Compound & Space group & System & Method & Lowest zone-centre optic mode frequency (negative when imaginary) [cm^-1] \\
\hline
BaPd & R-3m & - & PET-OMat-S (machine-learned potential) & 48.06 \\
TaW5 & Cmmm & -3.6% uniaxial strain along [001], other dimensions held & EAM (force field) & 121.8 \\
PbCd3Se4 & Cm & - & PET-OMAD-S (machine-learned potential) & 28.27 \\
Y2BiO2 & I4/mmm & +4.5% uniaxial strain along [100] & DFT-r2SCAN & 54.63 \\
MgCd2HgTe4 & #111 & - & DFT-PBEsol & 24.63 \\
WC-type NbN & #187 & - & DFT-PBEsol & 524.0 \\
CaCo2SiSn & #107 & - & DFT-PBEsol & 141.7 \\
GeAs2S2Te2 & R3m & - & rVV10 & -55.55 \\